Compound; Method; c-axis hole effective mass [mₑ]; Hole effective mass along [100] [mₑ]; b-axis hole effective mass [mₑ]
perovskite LaErO3; r2SCAN; 2.2; 3.0; 3.6